Simulation summary

r²SCAN gives Nb₈W₂Mo(001) surface [#12] (12.2 Å thick) (remark: doubtful: it includes the strain energy of another functional's geometry) a surface energy of 2.95 J/m2.
HSE06 predicts that the (110) surface of Ta8Ag [I4/mmm] (13.6 Å film) (remark: doubtful: it includes the strain energy of another functional's geometry) has a surface energy of 3.04 J/m2.
GGA-PBEsol predicts that PdCo₂Ge₂(100) surface [#127] (6.8 Å thick) has a surface energy of 2.03 J/m2.
GGA-PBEsol gives the (110) surface of inverse Heusler Mn2CoGa [F-43m] (4.0 Å film) a surface energy of 2.45 J/m2.
GGA-PBEsol gives Mo₆Ag(010) surface [#69] (6.6 Å thick) a surface energy of 2.76 J/m2.
GGA-PBEsol gives the (110) surface of pyrite-type RuS2 [Pa-3] (7.9 Å film) a surface energy of 2.11 J/m2.
SOGGA predicts that IrAu₂Zn₅(100) surface [#139] (10.0 Å thick) (remark: doubtful: it includes the strain energy of another functional's geometry) has a surface energy of 1.48 J/m2.
optB86b-vdW predicts that MgRuCoGe(110) surface [#216] (18.8 Å thick) (remark: doubtful: it includes the strain energy of another functional's geometry) has a surface energy of 1.81 J/m2.
HSEsol predicts that La₂IrPd(110) surface [#123] (7.6 Å thick) (remark: doubtful: it includes the strain energy of another functional's geometry) has a surface energy of 0.98 J/m2.
r²SCAN+SOC predicts that the (101) surface of Zr4AuGa [P4/mcc] (4.2 Å film) (remark: doubtful: it includes the strain energy of another functional's geometry) has a surface energy of 1.71 J/m2.
GGA-PBEsol gives the (101) surface of HfPd4Zn5 [P4/mmm] (12.1 Å film) a surface energy of 1.80 J/m2.
HSE06 predicts that SrAg₅Se₄(100) surface [#71] (4.2 Å thick) (remark: doubtful: it includes the strain energy of another functional's geometry) has a surface energy of 0.27 J/m2.
r²SCAN predicts that Mg₂CdZnSe₄(010) surface [#8] (10.4 Å thick) has a surface energy of 0.41 J/m2.
r²SCAN predicts that W₂Cr(110) surface [#139] (10.8 Å thick) has a surface energy of 3.43 J/m2.
SevenNet-0 (machine-learned potential) predicts that FePt₂Ni₆(001) surface [#12] (7.2 Å thick) has a surface energy of 1.67 J/m2.
GGA-PBEsol gives CdInPS(112̄0) surface [#160] (8.3 Å thick) a surface energy of 0.55 J/m2.
PET-OMat-S (machine-learned potential) predicts that SnSTe(110) surface [#74] (8.3 Å thick) has a surface energy of 0.17 J/m2.
HSE06 predicts that the (100) surface of In3NSb2 [I-4m2] (4.2 Å film) (remark: doubtful: it includes the strain energy of another functional's geometry) has a surface energy of 0.29 J/m2.
GGA-PBEsol gives SrGaSb(110) surface [#62] (8.3 Å thick) a surface energy of 0.61 J/m2.
vdW-DF-cx predicts that Sc₂As(001) surface [#129] (7.4 Å thick) (remark: doubtful: it includes the strain energy of another functional's geometry) has a surface energy of 1.28 J/m2.
r²SCAN gives BaHg₂(110) surface [#74] (8.6 Å thick) a surface energy of 0.58 J/m2.
r²SCAN predicts that IrRh₃(111) surface [#221] (6.6 Å thick) has a surface energy of 2.32 J/m2.
HSE06 predicts that VCr₇(100) surface [#139] (4.0 Å thick) (remark: doubtful: it includes the strain energy of another functional's geometry) has a surface energy of 3.61 J/m2.
WC predicts that the (10-10) surface of YAgSn [P63mc] (12.1 Å film) (remark: doubtful: it includes the strain energy of another functional's geometry) has a surface energy of 1.51 J/m2.